Relaxed structures from a DFT study of an N vacancy near the interface of SiO2 on the polar faces of Al0.25Ga0.75N

They can include metastable forms and reference structures, such as a clean host or a free molecule. Learned potentials proposed many of the starting structures, and made any amorphous part.

A periodic cell (Al20Ga59H6N74O73Si33, charge -1), relaxed in r2SCAN:
265
Lattice="11.4786 0 0 -0.4415 11.4701 0 0.8757 -0.6175 24.9292" pbc="T T T"
N 8.446 7.211 0.481
N 2.367 8.752 0.577
N 9.403 4.167 0.673
N 6.236 4.91 0.742
N 3.337 5.765 0.728
N 0.164 6.44 0.728
N 7.223 1.897 0.844
N 1.055 3.396 0.837
N 10.773 9.559 0.82
N 4.593 11.007 0.782
N 1.9 0.399 0.875
N 10.401 1.143 0.915
N 4.137 2.676 0.948
N 7.788 10.341 0.854
O 5.47 7.934 1.048
Ga 8.027 5.419 1.238
Ga 10.291 7.713 1.219
Al 1.1 10.03 1.231
Ga 6.748 0.074 1.326
Ga 11.159 4.69 1.338
Ga 1.928 7.017 1.337
Ga 4.104 9.284 1.3
Ga 3.762 0.815 1.355
Al 0.629 1.646 1.444
Ga 9.014 2.386 1.376
Ga 2.82 3.988 1.4
Al 5.052 6.211 1.391
Ga 7.255 8.546 1.363
Al 9.506 10.86 1.414
Ga 5.913 3.17 1.48
N 8.044 5.454 3.241
N 10.285 7.721 3.211
N 1.113 9.976 3.199
N 6.799 0.095 3.32
N 3.723 0.868 3.34
N 0.64 1.647 3.316
N 8.983 2.406 3.332
N 2.821 4.003 3.349
N 11.178 4.684 3.288
N 5.019 6.202 3.309
N 1.976 6.996 3.311
N 7.194 8.499 3.306
N 4.112 9.207 3.322
N 9.466 10.8 3.298
N 5.921 3.205 3.404
Ga 1.953 0.318 3.877
Ga 10.338 1.129 3.912
Ga 4.131 2.659 3.947
Ga 1.049 3.434 3.936
Ga 9.397 4.206 3.913
Al 6.33 4.97 3.922
Al 3.279 5.742 3.926
Ga 0.166 6.476 3.881
Ga 8.533 7.223 3.904
Al 5.441 7.981 3.875
Al 2.386 8.757 3.909
Ga 10.801 9.506 3.851
Ga 7.682 10.294 3.925
Ga 4.589 11.02 3.91
Ga 7.219 1.871 3.958
N 1.94 0.339 5.835
N 6.341 4.97 5.825
N 3.244 5.754 5.833
N 5.434 8.019 5.802
N 2.404 8.736 5.843
N 10.782 9.512 5.813
N 10.328 1.115 5.859
N 7.203 1.844 5.908
N 4.126 2.657 5.897
N 1.006 3.446 5.877
N 9.452 4.212 5.871
N 0.19 6.448 5.864
N 8.539 7.242 5.863
N 7.639 10.314 5.893
N 4.612 11.012 5.902
Al 1.934 6.98 6.429
Al 4.154 9.255 6.445
Ga 9.445 10.784 6.447
Al 6.775 0.091 6.481
Ga 3.709 0.84 6.468
Ga 0.625 1.624 6.467
Ga 8.99 2.398 6.451
Ga 5.91 3.187 6.489
Ga 2.79 3.958 6.46
Al 11.191 4.694 6.451
Ga 8.093 5.46 6.518
Ga 5.027 6.245 6.506
Ga 10.315 7.745 6.461
Ga 7.19 8.507 6.498
Ga 1.061 10.032 6.459
N 11.191 4.666 8.342
N 1.937 6.957 8.338
N 6.772 0.11 8.387
N 3.679 0.886 8.438
N 0.657 1.58 8.419
N 8.988 2.385 8.378
N 2.817 3.918 8.4
N 10.288 7.772 8.416
N 4.19 9.23 8.372
N 1.074 10.095 8.432
N 9.452 10.77 8.392
N 5.875 3.228 8.452
N 8.046 5.443 8.479
N 5.072 6.244 8.51
N 7.146 8.481 8.473
Al 4.125 2.675 8.938
Ga 0.125 6.461 8.944
Ga 2.391 8.761 8.912
Al 1.964 0.37 9.046
Ga 10.32 1.105 8.973
Ga 7.218 1.91 9.023
Ga 1.04 3.391 9.039
Ga 9.426 4.164 9.022
Ga 3.286 5.682 9.033
Ga 7.669 10.283 8.999
Ga 4.569 11.043 9.019
Al 6.33 4.95 9.138
Ga 8.526 7.241 9.107
Ga 10.789 9.537 9.077
Al 5.433 8.008 9.151
N 4.091 2.729 10.778
N 10.308 1.121 10.883
N 9.441 4.103 10.938
N 0.16 6.487 10.873
N 2.37 8.687 10.852
N 7.701 10.291 10.923
N 1.993 0.389 11.002
N 7.262 1.916 10.979
N 0.999 3.309 10.99
N 3.212 5.72 11.025
N 4.538 11.023 11.021
N 6.322 4.933 11.105
N 8.545 7.243 11.053
N 10.836 9.577 11.083
Al 1.885 6.954 11.174
N 5.351 8.078 11.155
Ga 6.8 0.113 11.52
Ga 3.805 1 11.494
Ga 11.206 4.673 11.526
Ga 9.442 10.831 11.526
Al 0.557 1.539 11.567
Al 9.026 2.368 11.562
Ga 5.825 3.082 11.577
Ga 1.187 10.049 11.582
Ga 2.756 3.892 11.658
Ga 8.168 5.407 11.664
Ga 10.34 7.739 11.747
Ga 7.227 8.54 11.688
Al 3.949 9.334 11.652
Ga 4.979 6.213 11.808
O 5.07 1.988 13.032
O 2.64 9.749 13.105
O 11.717 0.958 13.189
H 2.803 3.788 13.178
O 6.955 -0.061 13.292
O 9.31 2.13 13.257
O 11.391 5.135 13.27
H 10.546 7.853 13.261
O 8.695 5.258 13.384
O 7.533 8.914 13.459
O 4.975 6.024 13.64
O 9.092 11.035 13.762
Si 10.298 1.08 13.968
Si 7.507 10.409 14.044
Si 10.084 5.236 14.194
Si 5.201 2.287 14.638
O 3.265 7.696 14.606
Si 2.991 9.279 14.672
O 6.378 3.428 14.762
O 4.386 10.053 14.858
Si 4.128 6.359 14.97
O 3.73 2.725 15.155
O 10.15 4 15.23
O 10.097 6.549 15.183
O 2.988 5.234 15.279
O 5.617 1.026 15.544
O 10.625 1.459 15.505
O 6.906 10.468 15.56
O 1.149 3.238 15.7
Si 2.685 3.745 15.848
O 1.895 9.538 15.832
Si 5.358 10.921 15.822
O 7.741 5.6 15.884
Si 11.06 2.954 16.023
Si 7.108 4.089 16.062
O 5.027 6.605 16.339
Si 8.939 6.671 16.288
O 8.628 8.27 16.51
O 10.918 9.646 16.619
O 8.119 3.023 16.74
O 5.901 4.284 17.131
Si 0.955 9.373 17.165
Si 9.472 9.399 17.333
O 4.822 10.577 17.294
O 2.964 3.754 17.42
O 10.606 3.065 17.587
O 8.628 10.762 17.598
Si 5.56 5.775 17.668
O 9.446 6.182 17.747
O 1.03 7.902 17.894
Si 9.047 2.975 18.081
O 1.409 10.514 18.244
O 6.896 6.288 18.48
O 4.356 5.633 18.724
Si 5.331 -0.434 18.845
Si 3.111 4.589 18.777
O 9.874 8.922 18.832
Si 8.45 0.037 18.926
O 8.852 1.592 18.87
Si 8.403 5.792 18.93
O 1.793 5.512 18.983
O 6.875 -0.088 19.075
O 4.48 0.933 19.057
O 8.555 4.176 19.07
Si 1.338 7.041 19.27
O 4.374 9.756 19.703
Si 1.653 -0.371 19.765
O 3.394 3.427 19.854
O 2.106 1.166 19.96
O 2.57 7.804 19.971
Si 3.597 1.837 20.099
Si 9.931 9.853 20.172
O 8.608 10.765 20.239
O 11.142 10.915 20.156
O 8.876 6.519 20.284
O 11.539 6.875 20.277
Si 3.229 9.11 20.659
O 2.078 10.234 20.815
Si 10.155 7.134 21.078
O 10.039 8.737 21.31
O 4.365 1.793 21.506
O 5.911 -0.309 21.977
O 3.731 8.678 22.121
Si 6.039 7.218 22.462
Si 5.332 1.047 22.58
O 10.025 6.504 22.587
Ga 6.08 9.781 23.06
O 5.416 4.503 23.161
O 1.715 7.26 23.233
O 6.393 2.032 23.326
O 11.468 4.34 23.267
O 1.629 0.669 23.434
O 10.3 1.941 23.358
O 8.769 4.095 23.373
O 2.787 4.649 23.419
O 7.29 6.361 23.384
O 4.434 6.86 23.533
O 8.646 8.389 23.531
Si 3.023 8.155 23.562
O 10.271 10.392 23.609
O 7.603 10.814 23.554
O 4.232 0.539 23.723
Ga 6.985 3.79 23.703
Ga 1.232 5.57 23.699
Si 8.835 6.804 23.674
Si 10.217 3.486 23.781
O 2.287 9.686 23.791
Ga 11.354 0.589 23.866
Si 4.199 5.227 23.862
Si 2.834 -0.192 24.034
Si 8.804 9.898 24.01
H 8.025 1.244 24.748
H 1.975 2.788 24.742
H 11.611 9.01 24.725
H 5.102 2.056 24.859

A periodic cell (Al20Ga59H6N74O73Si33, charge +1), relaxed in r2SCAN:
265
Lattice="11.4786 0 0 -0.4415 11.4701 0 0.8757 -0.6175 24.9292" pbc="T T T"
N 8.453 7.198 0.477
N 2.272 8.846 0.45
N 4.585 11.009 0.597
N 9.38 4.175 0.661
N 6.226 4.899 0.712
N 3.295 5.753 0.686
N 0.143 6.454 0.677
O 5.402 7.937 0.687
N 1.85 0.425 0.845
N 7.199 1.899 0.828
N 1.022 3.414 0.818
N 10.726 9.58 0.816
N 7.78 10.343 0.824
N 10.357 1.156 0.894
N 4.118 2.704 0.916
Ga 8.01 5.409 1.25
Ga 10.294 7.723 1.224
Ga 6.752 0.087 1.318
Ga 3.718 0.856 1.283
Ga 11.135 4.708 1.323
Ga 1.894 7.033 1.266
Ga 3.974 9.362 1.303
Al 1.014 10.086 1.28
Al 0.576 1.676 1.44
Ga 8.986 2.403 1.38
Ga 2.775 3.988 1.397
Al 5.007 6.145 1.358
Ga 7.335 8.557 1.355
Al 9.479 10.887 1.425
Ga 5.892 3.17 1.478
N 8.021 5.461 3.228
N 5 6.238 3.242
N 1.955 7.021 3.241
N 10.258 7.735 3.194
N 7.143 8.496 3.249
N 4.088 9.217 3.233
N 1.086 9.993 3.187
N 6.758 0.097 3.274
N 3.712 0.862 3.26
N 0.612 1.659 3.3
N 8.957 2.415 3.322
N 2.799 4.013 3.329
N 11.155 4.701 3.263
N 9.432 10.81 3.291
N 5.895 3.217 3.386
Ga 1.934 0.344 3.872
Ga 10.312 1.142 3.924
Ga 4.107 2.663 3.932
Ga 1.021 3.449 3.935
Ga 9.38 4.215 3.916
Al 6.309 4.982 3.913
Al 3.248 5.758 3.898
Ga 0.146 6.487 3.872
Ga 8.511 7.222 3.901
Al 5.413 7.991 3.877
Al 2.351 8.763 3.895
Ga 10.765 9.516 3.863
Ga 7.649 10.305 3.921
Ga 4.562 11.044 3.92
Ga 7.196 1.884 3.955
N 1.929 0.35 5.811
N 6.315 4.984 5.802
N 3.227 5.767 5.794
N 0.176 6.461 5.837
N 8.515 7.256 5.84
N 5.407 8.035 5.773
N 2.393 8.747 5.806
N 10.766 9.523 5.803
N 10.31 1.124 5.851
N 7.181 1.847 5.887
N 4.105 2.659 5.867
N 0.988 3.457 5.862
N 9.433 4.223 5.858
N 7.614 10.32 5.865
N 4.589 11.016 5.874
Al 1.919 6.989 6.422
Ga 9.425 10.793 6.45
Al 6.756 0.099 6.485
Ga 3.689 0.852 6.478
Ga 0.609 1.634 6.47
Ga 8.971 2.407 6.455
Ga 5.888 3.195 6.486
Ga 2.774 3.969 6.453
Al 11.175 4.706 6.45
Ga 8.071 5.47 6.516
Ga 5.002 6.253 6.509
Ga 10.298 7.754 6.463
Ga 7.169 8.517 6.502
Al 4.132 9.264 6.455
Ga 1.047 10.044 6.46
N 11.18 4.676 8.331
N 1.927 6.967 8.317
N 6.756 0.115 8.376
N 3.67 0.894 8.427
N 0.648 1.585 8.409
N 8.973 2.391 8.37
N 5.862 3.234 8.436
N 2.809 3.927 8.385
N 10.276 7.779 8.404
N 4.174 9.239 8.364
N 1.065 10.102 8.419
N 9.437 10.775 8.38
N 8.032 5.45 8.463
N 5.056 6.252 8.496
N 7.13 8.488 8.459
Al 4.114 2.683 8.946
Ga 0.118 6.471 8.947
Ga 2.376 8.764 8.926
Ga 10.307 1.11 8.977
Ga 7.204 1.916 9.028
Ga 1.03 3.399 9.036
Ga 9.415 4.172 9.02
Ga 3.269 5.692 9.04
Ga 7.657 10.291 9.005
Ga 4.556 11.05 9.034
Al 1.956 0.377 9.052
Al 6.318 4.956 9.137
Ga 8.514 7.245 9.106
Ga 10.776 9.546 9.082
Al 5.418 8.015 9.157
N 4.088 2.733 10.782
N 10.303 1.124 10.878
N 9.435 4.107 10.928
N 0.155 6.494 10.868
N 2.36 8.691 10.86
N 7.696 10.295 10.918
N 1.996 0.395 11
N 7.255 1.919 10.977
N 0.996 3.315 10.978
N 3.202 5.727 11.024
N 8.538 7.245 11.044
N 4.532 11.027 11.02
N 6.319 4.934 11.096
N 5.343 8.081 11.148
N 10.828 9.584 11.077
Al 1.874 6.958 11.209
Ga 6.795 0.115 11.525
Ga 3.808 1.009 11.526
Ga 11.2 4.676 11.521
Ga 9.435 10.837 11.547
Al 0.555 1.547 11.561
Al 9.023 2.373 11.561
Ga 5.82 3.085 11.587
Ga 1.179 10.059 11.584
Ga 2.749 3.895 11.662
Ga 8.165 5.41 11.668
Ga 10.331 7.745 11.747
Ga 7.221 8.542 11.684
Al 3.944 9.34 11.668
Ga 4.978 6.214 11.808
O 5.063 1.961 13.036
O 2.678 9.748 13.119
O 11.728 0.966 13.18
H 2.8 3.779 13.181
O 6.96 -0.069 13.294
O 9.316 2.134 13.252
O 11.404 5.133 13.26
H 10.54 7.856 13.26
O 8.708 5.249 13.379
O 7.55 8.909 13.448
O 4.996 5.999 13.632
O 9.11 11.035 13.717
Si 10.31 1.086 13.958
Si 7.528 10.404 14.031
Si 10.1 5.226 14.191
O 3.277 7.666 14.585
Si 5.21 2.247 14.651
Si 3.028 9.252 14.681
O 6.396 3.382 14.766
O 4.437 9.994 14.89
Si 4.148 6.337 14.963
O 3.746 2.7 15.169
O 10.17 3.99 15.226
O 10.115 6.54 15.176
O 3.013 5.211 15.279
O 10.633 1.446 15.499
O 5.61 0.98 15.562
O 6.963 10.468 15.557
O 1.166 3.219 15.699
Si 5.407 10.88 15.836
Si 2.701 3.727 15.851
O 7.767 5.575 15.892
O 1.94 9.51 15.852
Si 11.078 2.94 16.019
Si 7.131 4.059 16.057
O 5.053 6.591 16.329
Si 8.966 6.652 16.289
O 8.662 8.251 16.533
O 8.14 2.997 16.743
O 10.968 9.611 16.669
O 5.925 4.266 17.127
Si 1.015 9.349 17.19
O 4.939 10.493 17.328
O 2.97 3.75 17.427
Si 9.51 9.369 17.361
O 10.628 3.046 17.585
O 8.655 10.727 17.639
Si 5.597 5.763 17.652
O 9.483 6.161 17.748
O 1.129 7.892 17.95
Si 9.072 2.955 18.079
O 1.478 10.493 18.267
O 6.928 6.273 18.486
O 4.402 5.628 18.724
Si 3.17 4.57 18.782
O 8.875 1.576 18.881
Si 8.435 5.767 18.92
O 9.911 8.895 18.868
Si 4.961 10.967 18.868
Si 8.496 0.02 18.961
O 4.508 0.845 19.026
O 8.582 4.155 19.075
O 1.864 5.493 19.06
O 6.923 -0.121 19.181
Si 1.416 7.025 19.318
Si 1.724 -0.388 19.777
O 3.499 3.391 19.837
O 4.473 9.699 19.786
O 2.161 1.156 19.973
Si 3.665 1.798 20.051
O 2.626 7.78 20.088
Si 9.987 9.839 20.194
O 11.227 10.866 20.203
O 8.905 6.494 20.289
O 11.591 6.864 20.297
O 8.689 10.779 20.28
Si 3.297 9.1 20.729
O 2.176 10.253 20.845
Si 10.191 7.124 21.049
O 10.063 8.714 21.338
O 4.48 1.724 21.442
O 5.771 -0.48 22.198
O 3.709 8.676 22.277
Si 5.316 1.003 22.604
O 10.08 6.479 22.576
O 5.368 4.241 23.194
O 1.545 7.343 23.224
O 6.471 1.894 23.328
O 11.477 4.294 23.265
O 2.782 4.794 23.293
O 10.155 1.952 23.359
O 8.757 4.181 23.375
O 7.321 6.369 23.402
O 1.537 0.894 23.468
O 8.652 8.348 23.543
Si 2.687 8.403 23.544
Ga 5.966 9.917 23.503
Ga 1.187 5.595 23.647
O 4.712 6.708 23.557
O 1.988 9.876 23.65
O 10.271 10.409 23.56
O 7.603 10.768 23.557
O 4.13 0.646 23.732
Ga 7.004 3.675 23.68
Si 8.916 6.755 23.661
Ga 11.264 0.637 23.843
Si 10.187 3.5 23.773
Si 4.233 5.141 23.812
Si 6.133 7.45 23.791
Si 2.704 -0.041 24.011
Si 8.833 9.874 23.975
H 8.008 1.256 24.732
H 1.921 2.774 24.722
H 11.563 9.047 24.723
H 5.071 2.119 24.83

A periodic cell (Al20Ga59H6N74O73Si33, charge +1), relaxed in r2SCAN:
265
Lattice="11.4786 0 0 -0.4415 11.4701 0 0.8757 -0.6175 24.9292" pbc="T T T"
N 2.323 8.81 0.434
N 8.51 7.245 0.517
N 9.398 4.145 0.627
N 4.646 11.065 0.572
N 6.251 4.877 0.703
N 3.301 5.683 0.693
N 0.166 6.415 0.676
O 5.383 7.831 0.685
N 1.883 0.388 0.844
N 7.233 1.868 0.827
N 1.024 3.361 0.816
N 7.758 10.241 0.809
N 10.354 1.089 0.896
N 4.137 2.681 0.922
N 10.778 9.531 0.854
Ga 8.043 5.405 1.199
Ga 4.028 9.364 1.226
Ga 6.817 0.055 1.346
Ga 3.737 0.846 1.301
Ga 11.147 4.67 1.315
Ga 1.922 6.995 1.256
Ga 10.336 7.691 1.262
Al 1.057 10.048 1.28
Al 0.577 1.621 1.426
Ga 9.02 2.377 1.37
Ga 2.771 3.936 1.409
Al 5.004 6.08 1.382
Ga 7.351 8.505 1.437
Al 9.479 10.818 1.397
Ga 5.921 3.141 1.474
N 8.039 5.439 3.205
N 1.977 6.994 3.236
N 10.283 7.703 3.223
N 4.116 9.205 3.184
N 1.11 9.968 3.19
N 6.784 0.071 3.285
N 3.729 0.838 3.267
N 0.622 1.623 3.291
N 8.976 2.391 3.315
N 2.806 3.977 3.337
N 11.17 4.672 3.259
N 5.008 6.203 3.254
N 7.151 8.459 3.303
N 9.435 10.769 3.28
N 5.913 3.191 3.382
Ga 1.948 0.317 3.872
Ga 10.321 1.104 3.912
Ga 4.125 2.64 3.937
Ga 1.025 3.412 3.933
Ga 9.393 4.192 3.907
Al 6.332 4.957 3.909
Al 3.256 5.725 3.903
Ga 0.17 6.456 3.878
Ga 8.534 7.182 3.918
Al 5.412 7.964 3.882
Al 2.378 8.741 3.877
Ga 10.785 9.492 3.863
Ga 7.668 10.276 3.943
Ga 4.58 11.017 3.915
Ga 7.217 1.864 3.957
N 1.937 0.331 5.811
N 10.316 1.1 5.845
N 6.327 4.964 5.8
N 3.233 5.743 5.797
N 0.189 6.439 5.842
N 5.407 8.014 5.777
N 2.408 8.728 5.794
N 10.776 9.505 5.805
N 7.19 1.828 5.888
N 4.115 2.64 5.87
N 0.992 3.432 5.861
N 9.44 4.204 5.853
N 8.525 7.233 5.853
N 7.623 10.3 5.879
N 4.599 10.996 5.871
Al 1.93 6.972 6.421
Al 6.763 0.081 6.488
Ga 3.697 0.833 6.477
Ga 0.613 1.612 6.47
Ga 8.982 2.388 6.453
Ga 5.897 3.178 6.486
Ga 2.777 3.946 6.453
Al 11.182 4.685 6.451
Ga 8.08 5.447 6.522
Ga 5.009 6.231 6.508
Ga 10.309 7.736 6.465
Ga 7.173 8.494 6.504
Al 4.138 9.246 6.458
Ga 1.058 10.023 6.456
Ga 9.436 10.773 6.457
N 11.18 4.662 8.332
N 1.929 6.956 8.316
N 6.756 0.103 8.379
N 3.669 0.881 8.427
N 0.647 1.571 8.41
N 8.975 2.379 8.369
N 5.862 3.223 8.436
N 2.807 3.913 8.385
N 10.279 7.767 8.405
N 4.175 9.228 8.366
N 1.068 10.088 8.416
N 9.439 10.762 8.386
N 8.033 5.437 8.468
N 5.057 6.24 8.495
N 7.131 8.476 8.461
Al 4.113 2.671 8.944
Ga 0.119 6.458 8.945
Ga 2.377 8.752 8.928
Ga 10.307 1.098 8.979
Ga 7.205 1.906 9.028
Ga 1.027 3.386 9.041
Ga 9.415 4.16 9.025
Ga 3.269 5.679 9.038
Ga 7.658 10.278 9.008
Ga 4.556 11.039 9.035
Al 1.954 0.364 9.053
Al 6.316 4.945 9.14
Ga 8.515 7.236 9.107
Ga 10.78 9.534 9.085
Al 5.418 8.004 9.156
N 4.081 2.725 10.778
N 10.295 1.118 10.88
N 9.427 4.103 10.935
N 0.15 6.488 10.865
N 2.356 8.683 10.861
N 7.69 10.29 10.922
N 1.985 0.388 11
N 7.247 1.916 10.975
N 0.986 3.308 10.985
N 3.198 5.719 11.021
N 8.532 7.244 11.044
N 4.525 11.023 11.023
N 6.308 4.931 11.1
N 5.338 8.079 11.143
N 10.826 9.579 11.081
Al 1.869 6.95 11.204
Ga 6.79 0.112 11.524
Ga 3.795 1.003 11.517
Ga 11.192 4.673 11.529
Ga 9.43 10.831 11.548
Al 0.544 1.537 11.568
Al 9.014 2.367 11.562
Ga 5.812 3.082 11.589
Ga 1.176 10.052 11.602
Ga 2.743 3.888 11.659
Ga 8.154 5.409 11.666
Ga 10.327 7.739 11.746
Ga 7.214 8.539 11.691
Al 3.936 9.335 11.662
Ga 4.969 6.217 11.808
O 5.051 1.994 13.046
O 2.621 9.765 13.111
O 11.703 0.947 13.184
H 2.793 3.778 13.178
O 6.938 -0.057 13.294
O 9.3 2.13 13.252
O 11.378 5.167 13.262
H 10.53 7.86 13.26
O 8.681 5.284 13.383
O 7.515 8.915 13.459
O 4.973 6.071 13.636
O 9.079 11.035 13.747
Si 10.286 1.082 13.967
Si 7.49 10.41 14.045
Si 10.072 5.26 14.192
O 3.252 7.73 14.623
Si 5.189 2.302 14.656
Si 2.973 9.311 14.688
O 6.354 3.458 14.764
O 4.362 10.095 14.872
Si 4.119 6.39 14.967
O 3.722 2.743 15.182
O 10.135 4.01 15.206
O 2.977 5.257 15.234
O 10.087 6.565 15.191
O 10.614 1.468 15.501
O 5.618 1.048 15.569
O 6.895 10.475 15.562
O 1.136 3.253 15.659
Si 2.662 3.781 15.824
Si 5.352 10.939 15.835
O 7.727 5.633 15.901
O 1.885 9.581 15.856
Si 11.053 2.971 15.999
Si 7.092 4.118 16.06
O 5.011 6.619 16.345
Si 8.93 6.7 16.294
O 8.624 8.301 16.518
O 8.113 3.053 16.718
O 10.911 9.679 16.665
O 5.894 4.306 17.146
Si 0.953 9.414 17.191
O 4.841 10.57 17.319
O 2.892 3.848 17.404
Si 9.454 9.426 17.352
O 10.608 3.103 17.565
O 8.595 10.782 17.609
Si 5.549 5.798 17.676
O 9.433 6.232 17.767
O 1.058 7.948 17.926
Si 9.048 3.014 18.051
O 1.395 10.537 18.299
O 6.878 6.309 18.517
O 4.339 5.668 18.735
O 8.853 1.638 18.845
Si 3.077 4.646 18.771
Si 5.336 -0.43 18.862
Si 8.434 0.097 18.916
Si 8.394 5.806 18.935
O 9.839 8.96 18.868
O 6.858 -0.011 19.114
O 4.422 0.901 19.071
O 8.547 4.196 19.055
O 1.776 5.573 19.066
Si 1.354 7.116 19.31
Si 1.661 -0.371 19.823
O 3.356 3.447 19.813
O 4.45 9.757 19.776
O 2.056 1.189 20.001
O 2.592 7.857 20.036
Si 3.544 1.864 20.056
Si 9.876 9.896 20.2
O 8.618 10.88 20.245
O 8.887 6.476 20.326
O 11.539 7.043 20.317
O 11.184 10.828 20.298
Si 3.288 9.14 20.723
O 2.175 10.307 20.865
Si 10.126 7.197 21.073
O 9.799 8.771 21.354
O 4.344 1.875 21.464
O 5.799 -0.298 22.064
O 3.701 8.664 22.242
Si 5.219 1.111 22.553
O 10.112 6.651 22.638
O 5.398 4.179 23.194
O 11.441 4.292 23.208
O 1.615 7.265 23.216
O 8.753 3.985 23.286
O 2.773 4.669 23.32
O 6.42 1.857 23.367
O 10.234 1.857 23.356
O 6.21 8.659 23.351
O 7.89 10.712 23.449
O 1.505 0.805 23.48
O 7.536 6.438 23.45
O 4.731 6.571 23.532
Si 2.725 8.36 23.523
Ga 6.095 10.435 23.519
Ga 1.192 5.535 23.643
O 4.104 0.617 23.694
Si 10.201 3.419 23.725
Ga 7.036 3.615 23.683
Si 9.022 7.133 23.74
O 1.997 9.815 23.668
O 10.388 10.159 23.678
Ga 11.235 0.465 23.841
Si 4.226 5.028 23.821
Si 6.17 7.203 23.84
Si 8.903 9.562 23.928
Si 2.699 -0.097 24.009
H 8.084 1.231 24.731
H 1.927 2.727 24.72
H 5.101 2.09 24.836
H 11.603 9 24.761
